Task: estimate the HSE06 on r²SCAN geometries result for an O atom (bonded to 1 Ga and 2 Zn; 3.87 Å from the defect) at an O vacancy holding two H (charge +2; as one H on metal and a hydroxyl; the missing O was bonded to 2 Ga and 1 Zn; nearest metals Ga at 1.8 Å, Zn at 2.2 Å, Ga at 2.9 Å, Zn at 3.1 Å and Ga at 3.2 Å) in amorphous gallium-zinc oxide (1:1 Ga:Zn) (remark: such values missed their lab check; a learned potential made the glass).
Answer: electric quadrupole coupling constant C_Q of the O-17 nucleus 3.91 MHz

Q: What does RPBE give for Al_Si substitutional defect at the Σ3 (112)/[1-10] symmetric tilt GB in fluorite CoSi2 (with 0.96 solute atoms per square nanometre) (remark: not checked against measurements)?
A: The ΔE_seg, most stable site, referenced to the like site in bulk CoSi2 (negative for binding) is -0.47 eV.

Q: What does HISS give for Si dangling bond with two Si and one O back bonds near the Si(001)/HfO2 interface (0.4 Å into the Si from interface 1, the upper (001) face of Si against HfO2, total charge -1, reaction: Si-H + H in a bond of the channel → bare Si + H2) (remark: one path at one site in one model; the bonds that change differ from those named; the same calculation in HSE06 missed its lab check)?
A: The forward activation energy is 1.31 eV, the E_TS − E_FS is 0.66 eV and the energy of reaction (final minus initial state) is 0.65 eV.

Q: What does r²SCAN+rVV10 give for an In adatom on Ag(100) (remark: this method missed its lab check on metal adatoms)?
A: The energy change on adsorbing an isolated atom on the surface (negative if bound) is -2.773 eV.

Q: What does r2SCAN give for the recoil ejection of MoCl from the surface of initially bare Mo(100), then modified (added Cl: 1.3 per nm²) (kick along the outward normal to the group MoCl as a whole with ligands that it shared with its neighbours, which has 9 Mo-Mo and 1 Cl-Mo bonds to the surface and whose Mo lies 2.11 Å below the highest atom, 0.79 nm² cell at 0 K)?
A: The average Mo-Mo bond length to the surface before the kick is 2.96 Å, the r(Cl–Mo) of the bond to the substrate prior to the kick is 2.50 Å, the d_Mo–Cl (intragroup, before kick) is 2.50 Å, the net charge of the group from Bader analysis before the impulse is -0.43 e, the Bader charge on the kicked Mo atom before the kick is 0.19 e and the pre-recoil average Bader net charge of the molybdenum atoms bonded to it is 0.02 e.

Q: What does HSE06-D3(BJ)//r²SCAN+rVV10 give for the etch step (*Ge)GeF3 + HF(g) + H2O(g) → *GeH + GeF4(g) + H2O(g) (HF breaking the last Ge-Ge back bond, with H2O as the proton's relay; once the site has reacted with 2 HF) on H/Ge(111) at a coverage of one H on every top-layer Ge atom (1.25 nm² surface cell) (remark: r2SCAN+rVV10 missed its lab check on barriers; a barrierless path may exist; a better way to the gas may need less; a lower path may exist; other bonds change too; the product probably lies well above its usual form)?
A: The ΔE_overall (maximum of later-state minus earlier-state energy, incl. desorption) is 2.27 eV.

Q: What does r²SCAN+rVV10 give for the reaction C=C + HCl → C(Cl)-CH of one molecule with one C=C bond in a-C:H with a hydrogen content of 36 at.% (simulation cell C96H54) (at one 1.32 Å bond picked as typical, with the attacked C bonded to 3 C, and the double bond's other C to 3 C at angles of 116° and 126° to the bond, at the transition state) (remark: the glass is a bond-switching model)?
A: The wavenumber of the imaginary mode with the remaining glass immobilised is 101 cm⁻¹, the distance from the attacked C to the double bond's other C is 1.49 Å, the distance of the molecule's chlorine atom from the attacked carbon atom is 2.26 Å, the distance d(Cl–H) between the molecule's Cl and the H being transferred is 2.09 Å and the distance from the double bond's other C to the transferred H is 1.08 Å.

Task: estimate the PBEsol result for a perovskite CaTiO3/CaZrO3 (110) superlattice (1 and 1 cation planes in alternation, σ = 0 cell, space group P21/c, pc a ≤ b, monodomain, clamped, 0 K) (remark: the same calculation in r2SCAN+rVV10 missed its lab check; r2SCAN+rVV10 overestimates undoped CaTiO3's permittivity).
Answer: average static dielectric constant 35.9, cross-plane static dielectric constant κ 38.7, static dielectric constant ε_0 in the a direction 39.6, static ε_r along b 40.4 and static dielectric constant along c 27.9

Task: estimate the r²SCAN ΔSCF on r²SCAN+rVV10 geometries result for a surface Hf atom (bonded to 4 O and 2 F, and to O of the adsorbate; 1.0 Å below the adsorbate-free surface's top heavy atom) beside intact adsorbed HCOOH on fluorinated monoclinic HfO2(001), with 7.6 bridging F per nm² (coverage 0.95 per nm²) (remark: its lab check passed, but had no case like this; one of several forms of this termination; the surface is metastable, as it has a lower form; less sure for a transition metal in a compound).
Answer: Hf 4f7/2 binding energy shift relative to the substrate peak 0.34 eV, Hf 4f7/2 initial-state shift vs. the substrate line 0.04 eV and core-hole screening contribution to the Hf 4f7/2 BE shift relative to the substrate signal 0.30 eV

Task: estimate the PBEsol result for Ti2N [P42/mnm] (anti-rutile-type structure).
Answer: cell length a 4.903 Å and unit-cell edge length c 3.003 Å
When Ti2N (P42/mnm) is measured, a = 4.94, c = 3.03 Å (ε, tetragonal).

Task: estimate the r²SCAN molecular dynamics result for the recoil ejection of Al from the surface of bare α-Al2O3(0001) (kick 50° from the outward normal at a random open azimuth to the Al atom, which has 3 Al-O bonds to the surface and is outermost, 1.37 nm² cell at 0 K) (remark: not checked against measurements; it probably has to squeeze past another atom; a weaker kick sends it skimming sideways, and might free it in the end).
Answer: recoil energy threshold 23.4 eV and threshold recoil energy as a multiple of the removal energy without relaxation 1.63

Q: What does r²SCAN with a full core hole give for an O atom (neighbours Ga at 1.82 Å (which has 4 O), Zn at 1.89 Å (4 O), Zn at 1.90 Å (5 O)) in low-density a-InGaZnO4 (ρ = 5.53 g/cm³) (quenched structure 6, no defects, broadening of 1 eV, energy axis shifted so the ZnO peak matches experiment) (remark: such values missed their lab check; a learned potential made the glass)?
A: The X-ray absorption onset E_onset at the O K edge (0.25 Mb criterion) is 532.49 eV, the absorption-weighted mean photon energy ⟨E⟩ at the O K edge from 528 to 548 eV is 538.78 eV, the X-ray absorption peak energy E_p (O K edge, 1st of 3 peaks) is 535.1 eV, the O K-edge NEXAFS peak energy (2nd peak out of 3) is 537.4 eV and the position of the 3rd of 3 oxygen K-edge X-ray absorption peaks is 543.5 eV.